Task: estimate the DFT (r2SCAN) result for gold at the zirconium position (Au_Zr) in ferroelectric orthorhombic zirconium oxide (remark: the spin is unsure).
Answer: unpaired electrons (charge +1) 0.0, unpaired electrons (charge 0) 1, unpaired electrons (charge -1) 0.0, unpaired electrons (charge -2) 1, unpaired electrons (charge -3) 0.0 and local moment on the Au atom (charge 0, in its PAW sphere) 0.32 μB

Task: estimate the r²SCAN ΔSCF on r²SCAN+rVV10 geometries result for a B atom (bonded to 3 Cl, and to Al of the surface) of intact adsorbed BCl3 on clean Al(111) surface (at a coverage of 0.91/nm²) (remark: not checked against measurements).
Answer: core-level B 1s binding-energy shift (relative to B bonded to 3 Cl in gaseous BCl3, after adding the adsorbate-free surface's work function) -4.88 eV, initial-state part of the B 1s shift (relative to B bonded to 3 Cl in gaseous BCl3, after adding the adsorbate-free surface's work function) -1.64 eV and final-state (screening) part of the B 1s shift (relative to B bonded to 3 Cl in gaseous BCl3, after adding the adsorbate-free surface's work function) -3.24 eV

Q: What does DFT (PBEsol) give for a stepped Mo(110) surface with a single Ta adatom at a close-packed step (remark: the same calculation in r2SCAN+rVV10 missed its lab check on barriers)?
A: The hopping barrier on the upper terrace is 0.562 eV, the hopping barrier along the step's foot is 0.629 eV, the barrier for descending the step by a hop, from its upper edge is 1.712 eV, the Ehrlich-Schwoebel barrier by a hop (descent saddle less terrace saddle) is 1.545 eV, the barrier for descending the step by exchange, from its upper edge is 0.638 eV and the Ehrlich-Schwoebel barrier by exchange (descent saddle less terrace saddle) is 0.471 eV.

Q: What does DFT (r2SCAN) give for rhodium-vacancy-assisted migration of rhodium-site copper in metallic rhodium (Fm-3m) (path: the lowest for long-range travel)?
A: The migration barrier is 1.62 eV.

Q: What does LAK on r²SCAN geometries give for an In atom (bonded to 5 O; 2.77 Å from the defect) at an O vacancy holding one H (charge +1; as H on metal; the missing O was bonded to 1 In and 2 Zn; nearest metals Zn at 1.8 Å, In at 2.2 Å, Zn at 2.3 Å, In at 2.8 Å and Ga at 3.1 Å) in melt-quenched amorphous InGaZnO4 (quench rate 270 K/ps) (remark: such values missed their lab check, which had only other elements; a learned potential made the glass; includes a lasting rearrangement of the glass)?
A: The quadrupole coupling C_Q of ¹¹⁵In is 242 MHz.

Task: estimate the r²SCAN+rVV10 result for the reaction O-H* + MoF6 → O-MoF5* + HF (with that O pulled off the surface) on a-HfO2 (6.7 OH/nm²) (in-plane cell area 1.19 nm²) (remark: one patch of a glass that a learned potential made; other bonds change too).
Answer: length of the new Mo-O bond in the product 1.67 Å

Q: What does r²SCAN on r²SCAN+rVV10 geometries give for an F atom (bonded to Si of the surface) of reacted NF3 (split into CH3F2N (with CH3 from the slab, with no bond to the surface) and F (on Si)) on a-SiO2 with CH3 bonded to surface Si at 4.1 groups/nm² (at a coverage of 0.69/nm²) (remark: one small patch, and a learned potential made the glass; other products may be lower)?
A: The Bader charge of F (ground state) is -0.85 e, the Bader charge of F (with the core hole, counting its charge) is -0.02 e and the adsorbate's gain of Bader electrons with the core hole (which overstates the charge transfer) is 0.18.

Q: What does ωB97X-D3(BJ) give for the gas-phase ligand exchange TiCpCl3 + Si2H6 → TiHCpCl2 + SiH3SiH2Cl?
A: The Ti-Cl distance (reacting bond in the first reactant) is 2.21 Å, the Ti-Cl Mayer bond order (reacting bond in the first reactant) is 1.14, the Hirshfeld charge on the Ti in the first reactant is 0.35 e, the Si-H distance (reacting bond in the second reactant) is 1.49 Å, the Si-H Mayer bond order (reacting bond in the second reactant) is 0.95 and the Hirshfeld charge on the Si at the reaction site in the second reactant is 0.2 e.

Task: estimate the PBE0-D3(BJ)//ωB97X-D3(BJ) result for the gas-phase dissociative ionization e⁻ + AlMe3(NCMe) → AlMe3 + MeCN⁺ + 2 e⁻ (NCMe: acetonitrile) (remark: not checked against measurements).
Answer: thermochemical threshold energy at 0 K 12.52 eV

Task: estimate the PBEsol on rescaled r²SCAN geometries result for a freestanding [100]-oriented nanowire, 0.57 nm in diameter, of dimolybdenum nitride (I4_1/amd) (longitudinal transport at 300 K, one 9-atom Mo6N3 unit per period) (remark: not checked against measurements; partly reconstructed from the ideal cut).
Answer: ballistic conductance (Fermi level shifted by -0.2 eV) 1.47 G₀, ballistic conductance (Fermi level shifted by -0.1 eV) 1.04 G₀, ballistic conductance (Fermi level shifted by +0.1 eV) 0.729 G₀ and ballistic conductance (Fermi level shifted by +0.2 eV) 1.44 G₀

Q: What does optB88-vdW//rev-vdW-DF2 give for Ta(HBr)NBr adsorbed on the nitrogen-terminated (10-11) face of epsilon-phase TaN (remark: the same calculation in rev-vdW-DF2 missed its lab check; some starts fell apart, so it may be short-lived)?
A: The formation energy (against Ta(s), HBr(g), NH3(g) and H2(g)) is -3.85 eV.

Task: estimate the ωB97M-V//r²SCAN+rVV10 result for the reaction N-H* + MoO2Cl2 → N-MoO2Cl* + HCl at a full inhibitor layer of benzenethiol (bound by PhSH + NH2* → C6H5S* + NH3; 3.4 per nm²) on a-Si3N4 surface bearing 4.3 NH2 groups and 4.3 NH groups per nm² (in-plane cell area 1.16 nm²) (remark: not checked against measurements; its edge-sharing tetrahedra may be unusually reactive; one patch of a glass that a learned potential made; the slab has a lower form).
Answer: transition-state energy (relative to the separated reactants) 0.89 eV, activation barrier (from the adsorbed state) 1.56 eV, reaction energy (from the separated reactants to the adsorbed products) 0.31 eV and reaction energy (from the separated reactants to the separated products) 0.68 eV

Q: What does r²SCAN-D4//ωB97X-D3(BJ) give for the gas-phase dissociative ionization e⁻ + SbPhCl2 → SbCl2⁺ + Ph + 2 e⁻ (remark: not checked against measurements)?
A: The thermochemical threshold energy at 0 K is 11.01 eV.

Task: estimate the DFT (r2SCAN) result for a suspended (100)-oriented film, 0.72 nm in thickness, of nickel monoaluminide (Pm-3m) (5 atomic layers, Al-terminated on both sides, ordered F adlayer of 6.1 atoms/nm² on the top surface).
Answer: height of F above the film's highest atom 1.68 Å and shortest distance from adsorbed F to Al 1.68 Å

Q: What does HSE06 ΔSCF give for a C atom (bonded to 1 F at 1.39 Å and 3 C at 1.63 Å; bonded to the added F; 0.9 Å into the 4H-SiC from the interface at the Si face (0001) of 4H-SiC) at a C dangling bond (backed by three C, a C on a Si site of the top layer) with added F (charge 0; 0.2 Å into the 4H-SiC from the interface at the Si face (0001) of 4H-SiC) in a stack of SiO2 on the {0001} faces of 4H-SiC (structural model 4) (remark: atoms' shifts narrowly missed their lab check; one small model of the interface)?
A: The core-level C 1s binding-energy shift (relative to the mean line inside the 4H-SiC without the defect) is 4.94 eV.

Q: What does DFT (PBEsol) give for ZrBe2 (P6/mmm) (remark: the lattice has imaginary phonons at 295 K in one or more functionals)?
A: The lattice constant a is 3.7912 Å and the lattice constant c is 3.2123 Å.
Experiment gives it a = 3.82, c = 3.24 Å (AlB2 type, X-ray diffraction).